Simulation summary

Q: What does PBEsol ΔSCF on HSE06 geometries give for an O atom (bonded to 2 Hf at 2.00 to 2.26 Å and 2 Zr at 2.22 to 2.28 Å; 3.2 Å from the defect's centre; 2.4 Å into the orthorhombic Hf0.5Zr0.5O2 from the interface) at an O vacancy with added F (charge +1; 0.4 Å into the orthorhombic Hf0.5Zr0.5O2 from the interface) in a stack of orthorhombic Hf0.5Zr0.5O2(100) on amorphous SiO2 (remark: atoms' shifts narrowly missed their lab check; one small model of the interface; the alloy is an ordered stand-in)?
A: The O 1s core-level shift relative to the same atom in the defect-free structure is 0.55 eV, the initial-state O 1s binding energy shift relative to the same atom in the defect-free structure is 0.43 eV and the final-state (screening) contribution to the O 1s binding energy shift relative to the same atom in the defect-free structure is 0.12 eV.

Task: estimate the LAK on r2SCAN geometries result for an O atom (bonded to 4 In; 2.71 Å from the defect) at interstitial H (charge -1; as a hydroxyl; nearest metals In at 2.1 Å, In at 2.4 Å, In at 2.4 Å, In at 2.7 Å and In at 2.8 Å) in non-crystalline In-Ga oxide of metal composition In:Ga = 2:1 (remark: such values missed their lab check; a learned potential made the glass; the structure isn't a minimum in HSE06; it may ionize in a larger cell; metals trap two of the electrons, and in HSE06 such forms are almost never as stable as charge +1).
Answer: ¹⁷O quadrupolar coupling constant C_Q 2.52 MHz

Task: estimate the HISS result for Cu on Hf's site in HfSiO4 (space group I41/amd) (net spin 2 μB at charge -1 and 1 μB at charge -2) (remark: such values missed their lab check).
Answer: vertical photoluminescence energy for electron capture at charge -1 5.16 eV, vertical photoionization energy for electron emission from charge state -2 7.70 eV, vertical optical emission energy, defect to valence band, charge -2 before capture 0.51 eV and vertical excitation energy from the VBM to the defect level, initial charge state -1 3.05 eV

Task: estimate the transition-state theory on RPBE//r2SCAN+rVV10 result for the etch step Cl2(g) → Cl (held as an anion, near the surface but with no covalent bond to it) + Cl (on 1 Se) (Cl2 breaking its Cl-Cl bond) on monolayer WSe2 (1.51 nm² supercell) (remark: not checked against measurements).
Answer: log₁₀ of the barrier-crossing rate (s⁻¹ per free site) from the gas phase at 25 °C and 1 Torr -21.2, log₁₀ of the barrier-crossing rate (s⁻¹ per free site) from the gas phase at 250 °C and 1 Torr -10.9 and log₁₀ of the barrier-crossing rate (s⁻¹ per free site) from the gas phase at 600 °C and 1 Torr -5.3

Task: estimate the r²SCAN result for a Zn atom (bonded to 4 O; 3.00 Å from the defect) at an O vacancy with two H 4.1 and 4.2 Å away (charge 0; as two H on metals; the missing O was bonded to 4 In; the metals nearest to the vacant site are In at 2.3 Å, In at 2.6 Å, In at 2.6 Å, In at 2.8 Å and Zn at 3.0 Å) in non-crystalline In-Zn oxide of metal composition In:Zn = 1:2 (remark: such values missed their lab check; a learned potential made the glass).
Answer: ⁶⁷Zn quadrupolar coupling constant C_Q 17.2 MHz and electric-field-gradient (EFG) asymmetry η 0.07

Task: estimate the LAK on r2SCAN geometries result for a Ga atom (bonded to 4 O and 1 H; to 5 O without the defect; 1.89 Å from the defect) at an O vacancy holding one H (charge -1; as H on metal; the missing O was bonded to 3 Ga; nearest metals Ga at 1.9 Å, Ga at 2.0 Å, Ga at 2.2 Å, Ga at 3.0 Å and Ga at 3.2 Å) in Ga2O3 in the amorphous phase (remark: such values missed their lab check; a learned potential made the glass; metals trap two of the electrons).
Answer: ⁷¹Ga quadrupolar coupling constant C_Q -18.8 MHz

Q: What does optB88-vdW//rev-vdW-DF2 give for the reaction Al(iPr-amd)I* → AlI* + iPr-amd* on Al-terminated Ni2Al3(10-11) (iPr-amd: N,N'-diisopropylacetamidinate) (remark: this method puts whole depositions too far uphill)?
A: The energy of reaction with all species adsorbed separately is -0.13 eV.

Q: What does ωB97M-V/C-PCM//B3LYP-D4 give for Mo–O bond cleavage in MoO2(OH)-OMoO2OH (a cluster model of MoO3) by aqueous NH2OH attacking through its O atom (explicit solvation by 3 extra H2O, etchant conc. 1 M, alternate mechanism to the lowest found, via initial addition of the new ligand to the metal) (remark: this method missed its lab check; the metal has fewer neighbors than in many solids, so may react far more easily than its film; the metal may hold too few waters; ωB97M-V's barriers on metals are below measured ones; forms with a further bridge, which can be much lower, were left out)?
A: The Gibbs free energy barrier at 25 °C (largest rise from the reactants or any preceding minimum) is 50.6 kJ mol⁻¹.

Q: What does r2SCAN+rVV10 give for the band of the Si-O stretch of OH bonded to Hf and Si (one mode per cell) at the reacting site after the step O-HfCl3* + glycol → O-HfCl2(OCH2CH2OH)* + HCl (earlier: HfCl4 binds at O-H and loses Cl as HCl) on α-cristobalite SiO2(101) with 4.9 single silanols per nm² (1.6 nm² cell) (remark: not checked against measurements; the product may have lower forms)?
A: The IR intensity per cell with the field normal to the surface is 30 km/mol.

Task: estimate the ωB97M-V//r2SCAN+rVV10 result for the ligand transfer F* + Si(CH3)4 → CH3* + SiF(CH3)3, which hands CH3 to the added Ga atom (originally bonded to 6 F) on GaF3(01-12) + 1 GaF3 unit (surface unit cell of 2.01 nm²) (remark: not checked against measurements; a surface atom is also pulled from its site; the product has a lower form).
Answer: energy of the separated products relative to the separated reactants -0.79 eV and desorption energy of the volatile product 1.41 eV

Q: What does r²SCAN give for an O atom (neighbours Ga at 1.85 Å (which has 4 O), Ga at 1.85 Å (4 O), In at 2.31 Å (5 O); 2.44 Å from the defect) at an O vacancy (charge 0; the missing O was bonded to 2 In and 2 Ga; nearest metals In at 1.9 Å, Ga at 2.1 Å, Ga at 2.2 Å, In at 2.4 Å and Zn at 2.9 Å) in amorphous In-Ga-Zn oxide (In:Ga:Zn = 2:1:2) (remark: not checked against measurements; a learned potential made the glass; it may ionize in a larger cell; with the core hole its sign may differ)?
A: The O 1s XPS binding energy shift (initial-state approximation) referenced to the mean of all O sites in the defect-free film is 0.43 eV and the initial-state oxygen 1s core-electron binding energy minus that of the same atom without the defect is 0.56 eV.

Task: estimate the HSE06+D3(BJ) result for an O dangling bond (backed by two Hf) with F in place of the O near the interface of amorphous HfO2 on monolayer MoS2 (at a depth of 1.2 Å in amorphous HfO2 from interface 2) (remark: one site in one model).
Answer: net magnetic moment (spin only) in charge state 0 0.00 μB, shortest bond distance from the F atom, to a neighbouring Hf, charge state 0 2.154 Å and IAO partial charge on F (charge state 0) -0.54 e

Task: estimate the HSE06 result for F on O's site next to Nb on Hf's site in monoclinic HfO2 (space group P21/c) (charge +1, spin 1/2, on the O site with 3 Hf at a mean 2.08 Å, about C1 symmetry, nucleus: Nb with 6 O at 1.99 to 2.21 Å and 1 F at 2.22 Å, part of the defect and with the most spin) (remark: transition-metal guests' couplings missed their lab check; much of the isotropic part may be the PAW potential's error; the PAW potential put a test molecule's isotropic part far off; the orbital term is left out, and may be large).
Answer: smallest-magnitude principal value of the ⁹³Nb hyperfine tensor -152 MHz, ⁹³Nb principal hyperfine coupling constant of intermediate magnitude -197 MHz, largest-magnitude principal value of the ⁹³Nb hyperfine tensor -503 MHz and core-polarisation contribution to A_iso(⁹³Nb) -50.9 MHz

Task: estimate the r²SCAN result for interstitial Cl in MgZnO2 (space group #26) (alloy with an ordered atomic arrangement) (remark: the guest may have taken a host atom's site).
Answer: Bader charge on Cl for defect charge state q = +1 -0.76 e, Bader charge on Cl for defect charge state q = 0 -0.77 e and Bader charge on Cl for defect charge state q = -1 -0.79 e

Task: estimate the LAK on r2SCAN geometries result for an O atom (bonded to 1 Ga and 3 Zn; 2.74 Å from the defect) at interstitial H (charge -1; as H on metal; nearest metals Zn at 1.6 Å, Zn at 1.8 Å, Zn at 2.7 Å, Zn at 3.0 Å and Ga at 3.1 Å) in amorphous In-Ga-Zn-O (In:Ga:Zn = 1:1:4) (remark: such values missed their lab check; a learned potential made the glass; usually not the lowest form at this charge).
Answer: ¹⁷O quadrupolar coupling constant C_Q -2.69 MHz

Task: estimate the RPBE//rev-vdW-DF2 result for the step in which adsorbed cyclo[CH2CH2CH2CH2CH2CH2CH2CH2] gives up H to the Al/Cu-terminated η2-CuAl(001) surface (axes b < c < a), leaving cyclo[CH2CH2CH2CH2CH2CH2CH2CH]* (remark: not checked against measurements).
Answer: energy of reaction with all species adsorbed separately 0.21 eV

Task: estimate the optB86b-vdW on r2SCAN geometries result for Pt diffusion via vacancies in niobium disilicide (NbSi2) (space group #180) (at a Nb lattice site with a paired Nb vacancy, rich limits bounded by the pure elements or by spontaneously forming vacancies, no competing compounds included) (remark: the same calculation in r2SCAN missed its lab check; an upper bound; diffusion in real samples may be far faster).
Answer: activation energy of diffusion with equilibrium vacancies, Nb-rich 8.02 eV and activation energy of diffusion with equilibrium vacancies, Si-rich 6.42 eV

Q: What does HSE06 on r2SCAN geometries give for an O atom (bonded to 2 In and 1 Ga; 3.37 Å from the defect) at interstitial H (charge -1; as a hydroxyl; nearest metals Ga at 2.4 Å, Ga at 2.5 Å, Ga at 2.6 Å, Ga at 2.6 Å and In at 2.8 Å) in amorphous In-Ga oxide (In:Ga = 1:2) (remark: such values missed their lab check; a learned potential made the glass; metals trap two of the electrons, and in HSE06 such forms are almost never as stable as charge +1; includes a lasting rearrangement of the glass)?
A: The ¹⁷O quadrupolar coupling constant C_Q is 4.06 MHz.

Q: What does HSE06 on r2SCAN geometries give for a Ga atom (neighbours O at 1.82, 1.90, 1.98 and 2.25 Å; H at 1.67 Å; nearest metal Zn at 2.87 Å; 1.67 Å from the defect) at an O vacancy holding two H (charge 0; as two H on metals; the missing O was bonded to 2 Ga and 1 Zn; nearest metals Ga at 1.8 Å, Zn at 2.0 Å, Zn at 3.0 Å, Zn at 3.1 Å and Ga at 3.2 Å) in non-crystalline Ga-Zn oxide of metal composition Ga:Zn = 1:1 (remark: such values missed their lab check; a learned potential made the glass; includes a lasting rearrangement of the glass)?
A: The ⁷¹Ga quadrupolar coupling constant C_Q is -16.7 MHz and the electric-field-gradient (EFG) asymmetry η is 0.56.

Q: What does HISS give for C on O's site with added F near the interface of amorphous SiO2 on amorphous InGaZnO4 (model 2) (at a depth of 1.9 Å in amorphous InGaZnO4 from interface 1) (remark: one site in one model; a metastable level in HSE06; includes a wider rearrangement of the stack; its depth differs with its charge; the same calculation in HSE06 missed its lab check)?
A: The Et − Ev (+2/+1), a-InGaZnO4 is 2.53 eV.

Q: What does r²SCAN give for interstitial Co in amorphous TiSi2O6 (q = 0, ensemble mean over amorphous models, lowest-energy site in each) (remark: this method missed its lab check; a learned potential made the glass; charge or spin leaves the guest in some cells)?
A: The nearest-neighbour distance from Co is 1.88 Å.

Task: estimate the ωB97M-V/SMD//B3LYP-D4 with no outer waters result for [Ca(C10H12N2O8)(H2O)2]2− in water (dodecahedral, singlet, ligand bound by 2 amine N and 4 carboxyl O; ligand, in any protonation state: ethylenediaminetetraacetate).
Answer: HOMO eigenvalue -8.990 eV, LUMO energy (may be a diffuse state) 0.753 eV, solvation free energy (continuum model) -774.6 kJ mol⁻¹ and dipole moment about the center of mass 4.44 D

Task: estimate the LAK on r2SCAN geometries result for carbon-doped GaAlAs2 (P-4m2) containing 3.4×10²⁰ cm⁻³ of substitutional C_Ga (3.12% of that sublattice) (ordered alloy, neutral dopants in a periodic supercell, undoped r2SCAN lattice parameters, without SOC) (remark: not checked against measurements).
Answer: calculated average majority-spin in-gap impurity band energy relative to the VBM 1.19 eV, calculated in-gap impurity band minimum above the VBM (majority spin) 0.80 eV, calculated E_top − E_VBM of the majority-spin in-gap impurity band 1.29 eV, in-gap impurity band filling (majority spin) 78 %, C site-projected character of the majority-spin impurity band (IB) within the bandgap 21 % and in-gap IB weight on the NN atoms of C (majority spin, ↑) 37 %

Q: What does r2SCAN ΔSCF give for an O atom (neighbours Zn at 1.96 Å (which has 4 O), Zn at 1.96 Å (4 O), Zn at 2.00 Å (4 O), Zn at 2.08 Å (5 O)) in non-crystalline In-Zn oxide of metal composition In:Zn = 1:5 (quenched sample no. 5, free of defects) (remark: not checked against measurements; a learned potential made the glass)?
A: The XPS chemical shift ΔEb of the O 1s level relative to its mean in the defect-free film is -0.12 eV.